Computed values

* amorphous In-Ga-Zn oxide (In:Ga:Zn = 3:2:1), In atom (bonded to 6 O; 3.16 Å from the defect) at an O vacancy (charge 0; the missing O was bonded to 1 Ga and 3 Zn; nearest metals Zn at 1.6 Å, Ga at 1.7 Å, Zn at 2.3 Å, Zn at 2.5 Å and In at 3.2 Å): LAK on r2SCAN geometries (remark: such values missed their lab check, which had only other elements; a learned potential made the glass) C_Q (e²qQ/h) of ¹¹⁵In 193 MHz
* monoclinic HfO2 (P21/c), Nb–Zr defect pair (Nb_Hf–Zr_Hf), charge -1, spin 1, about C1 symmetry, nucleus: O with 3 Hf at 2.12 to 2.23 Å and 1 Nb at 2.22 Å, 2.22 Å from the atom with the most spin: HSE principal component of A(¹⁷O) with the smallest absolute value 1.21 MHz, ¹⁷O A-tensor eigenvalue of intermediate magnitude -3.81 MHz, largest-magnitude principal value of the ¹⁷O hyperfine tensor 4.09 MHz, core contribution to the ¹⁷O Fermi contact term 1.04 MHz
* parallel-stacked CdCl2 (top)/HfSe2 (bottom) bilayer in the AbC BcA configuration, stacking sequence read from the bottom up, capital letters denote anions, lattice-matched by strain: r2SCAN+rVV10 (remark: not checked against measurements) relative energy with respect to AbC AbC stacking 6.51 meV per unit cell, interlayer separation measured between the facing planes of atoms 3.155 Å, electrostatic potential step Δφ across the slab (vacuum above minus below) 23.7 mV, interlayer shear mode of rigid layers 12.8 cm^-1, interlayer breathing frequency ω_LB in the rigid-layer model 29.1 cm^-1, electron transfer between the layers (positive when the upper layer gains electrons) -0.66 ×10¹² cm⁻²
* lutetium-doped wurtzite GaN (33.3% of cation sites), (0001)-oriented film at +1% epitaxial strain, biaxial, one Ga32Lu16N48 special quasirandom structure, uniform switching through the hexagonal layered (h-BN-type) phase: GGA-PBEsol (remark: the same calculation in r2SCAN+rVV10 missed its lab check; real films switch at far lower fields) intrinsic switching field from the maximum slope of the energy path, forward 23.3 MV/cm, E_c,int from the path's maximum slope, backward direction 23.3 MV/cm